triclinic Cu4Al4TeSe3S4 (P1) by r²SCAN -> conduction-band effective mass 0.23 mₑ
TlSe-type KInS2 by LDA -> conduction-band effective mass 0.26 mₑ
orthorhombic Sr3SiS (Imma) by r²SCAN -> conduction-band effective mass 0.25 mₑ
Ba5CaO6 (C2/m) by r²SCAN (remark: doubtful) -> conduction-band effective mass 0.52 mₑ
monoclinic Al2Se5 (C2/m), 2D form, 1 monolayer by rVV10 -> conduction-band effective mass 0.32 mₑ
monoclinic Ca4MgCdP2As2 (Cm) by r²SCAN -> conduction-band effective mass 0.39 mₑ
trigonal AsSeCl (P3m1) by mTASK -> conduction-band effective mass 0.37 mₑ
PtIBrCl (C2) by GGA-PBEsol -> conduction-band effective mass 0.54 mₑ
rhombohedral In2S2Se (R-3m), 2D form, 1 monolayer by r²SCAN+D4 -> conduction-band effective mass 0.25 mₑ
triclinic CuAg3Cd2Ge2S2Te6 (P1) by r²SCAN (remark: doubtful: the gap is so narrow that the bands may be inverted) -> conduction-band effective mass 0.07 mₑ
HfZr2Se3S3 (Cm) by r²SCAN+D3(BJ) (remark: doubtful) -> conduction-band effective mass 0.60 mₑ
rhombohedral SiP (R3m), 2D form, N = 2 layers by PBEsol+D3(BJ) (remark: doubtful) -> conduction-band effective mass 0.24 mₑ
trigonal Ti3Pt2NiGe3 (P3m1) by HSE -> conduction-band effective mass 1.45 mₑ
tetragonal BaMgZr2O6 (I-42m) by r²SCAN -> conduction-band effective mass 1.02 mₑ
monoclinic N2S3Cl2 (P21), 2D form, N = 2 layers by LDA -> conduction-band effective mass 1.03 mₑ
In2Al2GaAs4Sb (Imm2) by GGA-PBEsol -> conduction-band effective mass 0.04 mₑ